amorphous Ga-Zn oxide (Ga:Zn = 5:1), O atom (bonded to 3 Ga; 2.63 Å from the defect) at interstitial H (charge -1; as H on metal; nearest metals Ga at 1.6 Å, Ga at 2.3 Å, Ga at 2.6 Å, Ga at 3.0 Å and Ga at 3.2 Å) by HSE06 on r²SCAN geometries (remark: such values missed their lab check; a learned potential made the glass; usually not the lowest form at this charge) => ¹⁷O quadrupolar coupling constant C_Q 6.25 MHz
amorphous In-Zn oxide (In:Zn = 5:1), O atom (bonded to 4 In; 1.80 Å from the defect) at an O vacancy holding one H (charge -1; as H on metal; the missing O was bonded to 3 In; nearest metals In at 1.8 Å, In at 2.1 Å, In at 2.4 Å, In at 3.4 Å and In at 3.6 Å) by DFT (r2SCAN) (remark: such values missed their lab check; a learned potential made the glass; it may ionize in a larger cell; metals trap two of the electrons, and in HSE06 such forms are almost never as stable as charge +1; the sign means little, as η is near 1) => ¹⁷O quadrupolar coupling constant C_Q -3.30 MHz, asymmetry parameter η of the electric field gradient tensor 0.91
amorphous In-Ga-Zn oxide (In:Ga:Zn = 10:1:1), O atom (bonded to 4 In at 2.07 to 2.28 Å), defect-free, quenched sample 7 by r²SCAN with semicore states (remark: such values missed their lab check; a learned potential made the glass) => ¹⁷O quadrupolar coupling constant C_Q -2.34 MHz
amorphous In2O3, O atom (bonded to 4 In; 3.35 Å from the defect) at interstitial H (charge -1; as a hydroxyl; nearest metals In at 2.5 Å, In at 2.6 Å, In at 2.8 Å, In at 2.8 Å and In at 3.0 Å) by HSE06 on r²SCAN geometries (remark: such values missed their lab check; a learned potential made the glass; it may ionize in a larger cell; metals trap two of the electrons, and in HSE06 such forms are almost never as stable as charge +1; includes a lasting rearrangement of the glass) => ¹⁷O quadrupolar coupling constant C_Q -2.84 MHz
indium zinc oxide (amorphous, 2 In per 1 Zn), O atom (bonded to 3 In and 1 Zn; 3.26 Å from the defect) at an O vacancy holding one H (charge +1; as H on metal; the missing O was bonded to 3 In; nearest metals In at 2.0 Å, In at 2.3 Å, In at 3.4 Å, In at 3.6 Å and In at 3.8 Å) by DFT (r2SCAN) (remark: such values missed their lab check; a learned potential made the glass) => ¹⁷O quadrupolar coupling constant C_Q 2.12 MHz, asymmetry parameter η of the electric field gradient tensor 0.76
non-crystalline In–Ga–Zn oxide with [In]:[Ga]:[Zn] = 3:1:1, O atom (bonded to 4 In at 2.12 to 2.31 Å), defect-free, quenched sample 7 by r²SCAN with semicore states (remark: such values missed their lab check; a learned potential made the glass) => ¹⁷O quadrupolar coupling constant C_Q 3.12 MHz
non-crystalline In–Ga–Zn oxide with [In]:[Ga]:[Zn] = 1:4:1, O atom (bonded to 1 In, 1 Ga and 2 Zn at 1.97 to 2.30 Å), defect-free, quenched sample 6 by r²SCAN with semicore states (remark: such values missed their lab check; a learned potential made the glass) => ¹⁷O quadrupolar coupling constant C_Q -1.99 MHz
non-crystalline In–Ga–Zn oxide with [In]:[Ga]:[Zn] = 2:3:1, O atom (bonded to 1 Ga and 2 Zn at 1.83 to 1.89 Å), defect-free, quenched sample 6 by LAK on r²SCAN geometries (remark: such values missed their lab check; a learned potential made the glass) => ¹⁷O quadrupolar coupling constant C_Q 4.37 MHz
amorphous Ga2O3, O atom (bonded to 3 Ga at 1.84 to 1.89 Å) (the 4th highest in coupling of 4 such), defect-free, quenched sample 5 by r²SCAN with semicore states (remark: such values missed their lab check; a learned potential made the glass) => ¹⁷O quadrupolar coupling constant C_Q 3.44 MHz
non-crystalline In–Ga–Zn oxide with [In]:[Ga]:[Zn] = 4:1:1, O atom (bonded to 3 In and 1 Zn; 2.89 Å from the defect) at interstitial H (charge -1; as a hydroxyl; nearest metals In at 2.6 Å, In at 2.7 Å, In at 2.8 Å, Zn at 3.2 Å and In at 3.2 Å) by HSE06 on r²SCAN geometries (remark: such values missed their lab check; a learned potential made the glass; it may ionize in a larger cell; metals trap two of the electrons, and in HSE06 such forms are almost never as stable as charge +1) => ¹⁷O quadrupolar coupling constant C_Q -2.52 MHz
indium gallium oxide (amorphous, 1 In per 5 Ga), O atom (bonded to 1 In and 2 Ga at 1.88 to 2.01 Å), defect-free, quenched sample 7 by r²SCAN with semicore states (remark: such values missed their lab check; a learned potential made the glass) => ¹⁷O quadrupolar coupling constant C_Q 5.08 MHz
indium gallium oxide (amorphous, 1 In per 2 Ga), O atom (bonded to 3 In and 1 Ga; 3.72 Å from the defect) at an O vacancy holding one H (charge +1; as H on metal; the missing O was bonded to 3 Ga; nearest metals Ga at 1.9 Å, Ga at 2.3 Å, Ga at 2.7 Å, Ga at 2.9 Å and Ga at 2.9 Å) by DFT (r2SCAN) (remark: such values missed their lab check; a learned potential made the glass; the sign means little, as η is near 1) => ¹⁷O quadrupolar coupling constant C_Q 1.77 MHz, asymmetry parameter η of the electric field gradient tensor 0.95
non-crystalline In–Ga–Zn oxide with [In]:[Ga]:[Zn] = 1:1:4, O atom (bonded to 1 Ga and 3 Zn; 3.59 Å from the defect) at an O vacancy (charge 0; the missing O was bonded to 3 Zn; nearest metals Zn at 1.6 Å, Zn at 1.7 Å, Zn at 2.1 Å, Zn at 3.0 Å and Zn at 3.0 Å) by LAK on r²SCAN geometries (remark: such values missed their lab check; a learned potential made the glass) => ¹⁷O quadrupolar coupling constant C_Q 3.91 MHz
amorphous In-Ga oxide (In:Ga = 2:1), O atom (bonded to 1 In and 2 Ga; to 2 In and 2 Ga without the defect; 2.74 Å from the defect) at interstitial H (charge -1; as H on metal; nearest metals In at 1.8 Å, In at 2.0 Å, Ga at 2.4 Å, Ga at 3.3 Å and Ga at 3.6 Å) by HSE06 on r²SCAN geometries (remark: such values missed their lab check; a learned potential made the glass; usually not the lowest form at this charge) => ¹⁷O quadrupolar coupling constant C_Q 5.55 MHz
amorphous Ga-Zn oxide (Ga:Zn = 1:2), O atom (bonded to 2 Ga and 1 Zn; 3.63 Å from the defect) at interstitial H (charge -1; as a hydroxyl; nearest metals Zn at 2.3 Å, Zn at 2.4 Å, Zn at 2.4 Å, Zn at 2.7 Å and Ga at 2.9 Å) by HSE06 on r²SCAN geometries (remark: such values missed their lab check; a learned potential made the glass; it may ionize in a larger cell; metals trap two of the electrons, and in HSE06 such forms are almost never as stable as charge +1; includes a lasting rearrangement of the glass) => ¹⁷O quadrupolar coupling constant C_Q 5.28 MHz
gallium zinc oxide (amorphous, 1 Ga per 5 Zn), O atom (bonded to 1 Ga and 3 Zn; 3.94 Å from the defect) at interstitial H (charge -1; as a hydroxyl; nearest metals Zn at 2.5 Å, Zn at 2.5 Å, Zn at 2.8 Å, Zn at 2.9 Å and Ga at 3.0 Å) by HSE06 on r²SCAN geometries (remark: such values missed their lab check; a learned potential made the glass; metals trap two of the electrons, and in HSE06 such forms are almost never as stable as charge +1; includes a lasting rearrangement of the glass) => ¹⁷O quadrupolar coupling constant C_Q 2.50 MHz
indium gallium oxide (amorphous, 1 In per 1 Ga), O atom (bonded to 1 In and 2 Ga; 1.74 Å from the defect) at an O vacancy holding two H (charge +2; as one H on metal and a hydroxyl; the missing O was bonded to 3 Ga; nearest metals Ga at 1.9 Å, Ga at 2.0 Å, Ga at 2.4 Å, In at 3.3 Å and Ga at 3.3 Å) by DFT (r2SCAN) (remark: such values missed their lab check; a learned potential made the glass) => ¹⁷O quadrupolar coupling constant C_Q -3.31 MHz, asymmetry parameter η of the electric field gradient tensor 0.57
indium zinc oxide (amorphous, 1 In per 1 Zn), O atom (bonded to 3 In and 1 Zn; 3.57 Å from the defect) at interstitial H (charge +1; as a hydroxyl; nearest metals Zn at 2.5 Å, Zn at 2.5 Å, In at 2.7 Å, In at 3.0 Å and In at 3.0 Å) by LAK on r²SCAN geometries (remark: such values missed their lab check; a learned potential made the glass) => ¹⁷O quadrupolar coupling constant C_Q 2.74 MHz
non-crystalline In–Ga–Zn oxide with [In]:[Ga]:[Zn] = 2:1:3, O atom (neighbours Zn at 1.88 Å (which has 4 O), Zn at 1.90 Å (4 O), In at 2.15 Å (5 O); 3.49 Å from the defect) at an O vacancy holding one H (charge -1; as H on metal; the missing O was bonded to 3 In and 1 Zn; nearest metals In at 2.0 Å, Zn at 2.4 Å, In at 2.4 Å, In at 2.5 Å and Zn at 2.9 Å) by HSE06 on r²SCAN geometries (remark: such values missed their lab check; a learned potential made the glass; metals trap two of the electrons, and in HSE06 such forms are almost never as stable as charge +1; includes a lasting rearrangement of the glass) => ¹⁷O quadrupolar coupling constant C_Q 4.34 MHz, asymmetry parameter η of the electric field gradient tensor 0.64
indium gallium oxide (amorphous, 3 In per 1 Ga), O atom (bonded to 3 In and 1 Ga at 1.87 to 2.38 Å), defect-free, quenched sample 5 by LAK on r²SCAN geometries (remark: such values missed their lab check; a learned potential made the glass) => ¹⁷O quadrupolar coupling constant C_Q 2.41 MHz
amorphous Ga-Zn oxide (Ga:Zn = 2:1), O atom (bonded to 2 Ga and 2 Zn; 3.07 Å from the defect) at an O vacancy (charge 0; the missing O was bonded to 2 Ga and 1 Zn; nearest metals Zn at 1.3 Å, Ga at 1.6 Å, Ga at 2.8 Å, Ga at 3.2 Å and Ga at 3.5 Å) by LAK on r²SCAN geometries (remark: such values missed their lab check; a learned potential made the glass; includes a lasting rearrangement of the glass) => ¹⁷O quadrupolar coupling constant C_Q -3.69 MHz
amorphous In-Ga-Zn oxide (In:Ga:Zn = 1:1:2), O atom (bonded to 1 In and 2 Ga; to 1 In, 2 Ga and 1 Zn without the defect; 1.79 Å from the defect) at interstitial H (charge +1; as a hydroxyl; nearest metals Zn at 2.3 Å, Zn at 2.4 Å, Ga at 2.8 Å, Zn at 3.1 Å and Ga at 3.2 Å) by HSE06 on r²SCAN geometries (remark: such values missed their lab check; a learned potential made the glass; the sign means little, as η is near 1) => ¹⁷O quadrupolar coupling constant C_Q -2.87 MHz
indium zinc oxide (amorphous, 1 In per 3 Zn), O atom (bonded to 1 In and 3 Zn; 3.39 Å from the defect) at an O vacancy with one H 3.7 Å away (charge -1; as H on metal; the missing O was bonded to 4 Zn; the metals nearest to the vacant site are Zn at 1.3 Å, Zn at 1.7 Å, Zn at 1.7 Å, Zn at 2.8 Å and In at 3.3 Å) by DFT (r2SCAN) (remark: such values missed their lab check; a learned potential made the glass; it may ionize in a larger cell; metals trap two of the electrons, and in HSE06 such forms are almost never as stable as charge +1; includes a lasting rearrangement of the glass) => ¹⁷O quadrupolar coupling constant C_Q 1.42 MHz, asymmetry parameter η of the electric field gradient tensor 0.55
amorphous In-Ga-Zn oxide (In:Ga:Zn = 3:2:1), O atom (bonded to 2 In and 2 Ga; to 1 In and 2 Ga without the defect; 2.55 Å from the defect) at an O vacancy (charge 0; the missing O was bonded to 2 In and 2 Ga; nearest metals Ga at 1.7 Å, Ga at 1.8 Å, In at 2.0 Å, In at 2.4 Å and In at 3.5 Å) by HSE06 on r²SCAN geometries (remark: such values missed their lab check; a learned potential made the glass; includes a lasting rearrangement of the glass) => ¹⁷O quadrupolar coupling constant C_Q -3.60 MHz
indium zinc oxide (amorphous, 1 In per 5 Zn), O atom (bonded to 1 In and 3 Zn at 1.91 to 2.22 Å) (the lower in coupling of 2 such), defect-free, quenched sample 4 by r²SCAN with semicore states (remark: such values missed their lab check; a learned potential made the glass) => ¹⁷O quadrupolar coupling constant C_Q 2.40 MHz
non-crystalline In–Ga–Zn oxide with [In]:[Ga]:[Zn] = 2:1:1, O atom (bonded to 3 In and 1 Zn; 2.68 Å from the defect) at an O vacancy (charge 0; the missing O was bonded to 3 In and 1 Zn; nearest metals Zn at 1.5 Å, In at 2.1 Å, In at 2.1 Å, In at 2.6 Å and In at 3.5 Å) by DFT (r2SCAN) (remark: such values missed their lab check; a learned potential made the glass; it may ionize in a larger cell) => ¹⁷O quadrupolar coupling constant C_Q 1.65 MHz, asymmetry parameter η of the electric field gradient tensor 0.39
non-crystalline In–Ga–Zn oxide with [In]:[Ga]:[Zn] = 5:1:6, O atom (bonded to 1 In and 3 Zn; 2.86 Å from the defect) at interstitial H (charge -1; as H on metal; nearest metals Zn at 1.7 Å, In at 1.9 Å, Zn at 2.2 Å, Zn at 3.3 Å and In at 3.5 Å) by LAK on r²SCAN geometries (remark: such values missed their lab check; a learned potential made the glass; usually not the lowest form at this charge) => ¹⁷O quadrupolar coupling constant C_Q -1.78 MHz
indium zinc oxide (amorphous, 1 In per 2 Zn), O atom (bonded to 1 In and 2 Zn; to 2 In and 2 Zn without the defect; 1.89 Å from the defect) at interstitial H (charge +1; as a hydroxyl; nearest metals Zn at 2.4 Å, Zn at 2.5 Å, Zn at 2.6 Å, In at 2.7 Å and Zn at 3.0 Å) by DFT (r2SCAN) (remark: such values missed their lab check; a learned potential made the glass) => ¹⁷O quadrupolar coupling constant C_Q 4.65 MHz, asymmetry parameter η of the electric field gradient tensor 0.67
non-crystalline In–Ga–Zn oxide with [In]:[Ga]:[Zn] = 1:2:1, O atom (bonded to 1 In and 2 Ga; to 1 In, 2 Ga and 1 Zn without the defect; 2.68 Å from the defect) at an O vacancy (charge 0; the missing O was bonded to 2 In, 1 Ga and 1 Zn; nearest metals Zn at 1.7 Å, In at 2.1 Å, In at 2.1 Å, Ga at 2.5 Å and In at 3.3 Å) by HSE06 on r²SCAN geometries (remark: such values missed their lab check; a learned potential made the glass) => ¹⁷O quadrupolar coupling constant C_Q 4.00 MHz
amorphous InGaZnO4 quenched at 270 K/ps, O atom (bonded to 1 In, 1 Ga and 1 Zn; 3.67 Å from the defect) at interstitial H (charge +1; as a hydroxyl; nearest metals Zn at 2.3 Å, Zn at 2.5 Å, Ga at 2.7 Å, Ga at 3.0 Å and In at 3.0 Å) by DFT (r2SCAN) (remark: such values missed their lab check; a learned potential made the glass) => ¹⁷O quadrupolar coupling constant C_Q 5.31 MHz, asymmetry parameter η of the electric field gradient tensor 0.35
amorphous In-Ga-Zn oxide (In:Ga:Zn = 3:1:2), O atom (bonded to 1 In, 1 Ga and 2 Zn; 2.60 Å from the defect) at interstitial H (charge +1; as a hydroxyl; nearest metals In at 2.4 Å, In at 2.4 Å, Ga at 2.4 Å, Zn at 2.6 Å and Zn at 3.2 Å) by LAK on r²SCAN geometries (remark: such values missed their lab check; a learned potential made the glass) => ¹⁷O quadrupolar coupling constant C_Q -4.14 MHz
gallium zinc oxide (amorphous, 1 Ga per 1 Zn), O atom (bonded to 2 Ga and 1 Zn; 3.67 Å from the defect) at interstitial H (charge +1; as a hydroxyl; nearest metals Ga at 2.4 Å, Zn at 2.5 Å, Ga at 2.6 Å, Zn at 3.1 Å and Zn at 3.1 Å) by LAK on r²SCAN geometries (remark: such values missed their lab check; a learned potential made the glass; includes a lasting rearrangement of the glass) => ¹⁷O quadrupolar coupling constant C_Q 5.34 MHz